DFT results

formula  symmetry  system  functional  result
tetragonal CaLa₂YRu  #123  on the lattice of SrLa2YRu  r²SCAN  electronic DOS in a window of about ±0.2 eV centered on the Fermi energy 0.976 states/eV per atom; unscreened plasma energy averaged over polarisation directions 2.970 eV; Drude plasma frequency for light polarized in the basal plane 3.011 eV; Drude ħω_p (c-axis component) 2.886 eV; ρ × λ (directional average) 21.81 10⁻¹⁶ Ω m²; in-plane ρλ product 22.14 10⁻¹⁶ Ω m²
tetragonal LuCoPO  #129  -  GGA-PBEsol  electronic DOS in a window of about ±0.2 eV centered on the Fermi energy 0.314 states/eV per atom; spin polarization around the Fermi energy 24.88 %; maximum local spin moment 0.423 μ_B
rhombohedral PtAl₄  #166  -  r²SCAN-L  electronic DOS in a window of about ±0.2 eV centered on the Fermi energy 0.387 states/eV per atom
hexagonal PdNi₅  #187  -  revTPSS  electronic DOS in a window of about ±0.2 eV centered on the Fermi energy 1.960 states/eV per atom; spin polarization around the Fermi energy -81.72 %; maximum local spin moment 0.737 μ_B
rhombohedral TaSe₂ (tantalum diselenide)  #166  +3.38% shear strain between [1-100] and [11-20]  HSEsol+SOC  electronic DOS in a window of about ±0.2 eV centered on the Fermi energy 0.480 states/eV per atom; ⟨v_F⟩ 5.679 10⁵ m/s
tetragonal BaZn₂GaSn  #107  -  vdW-DF-cx  electronic DOS in a window of about ±0.2 eV centered on the Fermi energy 0.331 states/eV per atom
rhombohedral Y₂Rh₃Si  #166  -  HSE12s  electronic DOS in a window of about ±0.2 eV centered on the Fermi energy 0.413 states/eV per atom
tetragonal Ta₃Nb₄  #139  -1.5% biaxial strain in the (110) plane  HSE06  electronic DOS in a window of about ±0.2 eV centered on the Fermi energy 1.142 states/eV per atom; energy difference ΔE with respect to the unstrained lattice 5.593 meV per atom; mean in-plane normal stress in the tension-positive convention -3.319 GPa
La4SnSe3  I4/mmm  +1.6% uniaxial strain along [100]  HISS  electronic DOS in a window of about ±0.2 eV centered on the Fermi energy 0.334 states/eV per atom; energy difference ΔE with respect to the unstrained lattice 3.523 meV per atom; uniaxial tensile stress (negative in compression) 2.285 GPa
trigonal InGa₂N₂As  #156  at 15 GPa  r²SCAN+D4  electronic DOS in a window of about ±0.2 eV centered on the Fermi energy 0.067 states/eV per atom
rhombohedral LaNiAl₄Ge₂  #166  -1% biaxial strain in the (0001) plane  r²SCAN+rVV10  electronic DOS in a window of about ±0.2 eV centered on the Fermi energy 0.193 states/eV per atom; energy difference ΔE with respect to the unstrained lattice 2.400 meV per atom; mean in-plane normal stress in the tension-positive convention -2.073 GPa
tetragonal SrNiSi  #129  +1% biaxial strain in the (001) plane  GGA-PBEsol  electronic DOS in a window of about ±0.2 eV centered on the Fermi energy 0.628 states/eV per atom; energy difference ΔE with respect to the unstrained lattice 1.306 meV per atom; mean in-plane normal stress in the tension-positive convention 0.729 GPa
D022 NbAl3  I4/mmm  -1.5% uniaxial strain along [100]  LDA  electronic DOS in a window of about ±0.2 eV centered on the Fermi energy 0.155 states/eV per atom; ⟨v_F⟩ 3.000 10⁵ m/s; energy difference ΔE with respect to the unstrained lattice 2.448 meV per atom; uniaxial tensile stress (negative in compression) -3.382 GPa
tetragonal TaCu₂Ga₃  #123  -  GGA-PBEsol  electronic DOS in a window of about ±0.2 eV centered on the Fermi energy 0.423 states/eV per atom; unscreened plasma energy averaged over polarisation directions 5.609 eV; Drude plasma frequency for light polarized in the basal plane 5.591 eV; Drude ħω_p (c-axis component) 5.645 eV; ρ × λ (directional average) 10.44 10⁻¹⁶ Ω m²; in-plane ρλ product 10.68 10⁻¹⁶ Ω m²
YCoAl5  P4/mmm  +2% uniaxial strain along [100]  LDA  electronic DOS in a window of about ±0.2 eV centered on the Fermi energy 0.279 states/eV per atom
monoclinic TiCr₅  #12  -1.6% biaxial strain in the (010) plane  LDA  electronic DOS in a window of about ±0.2 eV centered on the Fermi energy 0.666 states/eV per atom
tetragonal Hf₄NiAl  #97  -  HSE06  electronic DOS in a window of about ±0.2 eV centered on the Fermi energy 0.840 states/eV per atom
trigonal barium disilicide  #164  -1.2% uniaxial strain along [0001]  rSCAN  electronic DOS in a window of about ±0.2 eV centered on the Fermi energy 0.309 states/eV per atom; ⟨v_F⟩ 5.750 10⁵ m/s
Sn2TaS3Te3  P3m1  -  rVV10  electronic DOS in a window of about ±0.2 eV centered on the Fermi energy 0.590 states/eV per atom; Hill shear modulus 13.75 GPa; E_VRH 36.48 GPa; c11 73.24 GPa; c12 33.38 GPa; c13 19.24 GPa
cubic HfPdAgAl  #216  at 20 GPa  r²SCAN  electronic DOS in a window of about ±0.2 eV centered on the Fermi energy 0.333 states/eV per atom; ⟨v_F⟩ 5.615 10⁵ m/s
cubic Ta₃Rh  #223  -  optB88-vdW  electronic DOS in a window of about ±0.2 eV centered on the Fermi energy 0.531 states/eV per atom
rhombohedral Zr₃Mo₃N₄  #155  -  SG4  electronic DOS in a window of about ±0.2 eV centered on the Fermi energy 0.511 states/eV per atom
LaYCo2Ge2Si4  Amm2  -  GGA-PBEsol  electronic DOS in a window of about ±0.2 eV centered on the Fermi energy 0.327 states/eV per atom; Hill shear modulus 70.45 GPa; E_VRH 177.4 GPa; VRH Poisson's ratio 0.259; polycrystalline longitudinal sound velocity 5.954 km s⁻¹; transverse wave speed c_T in a polycrystalline solid 3.394 km s⁻¹
zinc-blende cobalt mononitride  -  at 3 GPa  vdW-DF  electronic DOS in a window of about ±0.2 eV centered on the Fermi energy 0.772 states/eV per atom; ⟨v_F⟩ 4.770 10⁵ m/s
orthorhombic Ti₂CuAl₃  #65  on the lattice of Ti2PtAl3  HISS  electronic DOS in a window of about ±0.2 eV centered on the Fermi energy 0.260 states/eV per atom
orthorhombic Ca₂CuO₃ (dicalcium cuprate)  #71  on the lattice of Sr2CuO3  SCAN  electronic DOS in a window of about ±0.2 eV centered on the Fermi energy 0.127 states/eV per atom
tetragonal ZrS (zirconium monosulfide)  #129  -  GFN1-xTB (tight binding)  electronic DOS in a window of about ±0.2 eV centered on the Fermi energy 3.760 states/eV per atom; ⟨v_F⟩ 0.789 10⁵ m/s
hexagonal Ag₃Al  #194  -  LDA  electronic DOS in a window of about ±0.2 eV centered on the Fermi energy 0.300 states/eV per atom
cubic Sr₃AlO  #221  on the lattice of Sr3InO  HSEsol  electronic DOS in a window of about ±0.2 eV centered on the Fermi energy 0.436 states/eV per atom
hexagonal Ru₇Ir  #187  -  GGA-PBEsol  electronic DOS in a window of about ±0.2 eV centered on the Fermi energy 0.753 states/eV per atom; Hill shear modulus 210.2 GPa; E_VRH 526.6 GPa; c11 634.7 GPa; c12 211.9 GPa; c13 198.6 GPa
cubic rhenium trioxide  #221  -  PBEsol+SOC  electronic DOS in a window of about ±0.2 eV centered on the Fermi energy 0.218 states/eV per atom; ⟨v_F⟩ 8.431 10⁵ m/s
tetragonal Mo₂CuRh  #139  on the lattice of Mo2IrRh  HSE06  electronic DOS in a window of about ±0.2 eV centered on the Fermi energy 0.857 states/eV per atom; ⟨v_F⟩ 4.129 10⁵ m/s